Computed values

According to DFT (r2SCAN), ScZrRuCo (F-43m) (remark: doubtful: a missing or small moment may come from starting with too little spin, or none) has a formation energy of -0.49 eV/atom.
At the PET-MAD-S 1.6 (machine-learned potential) level, CaIn2SiGe (C2/m) shows a formation energy of -0.28 eV/atom.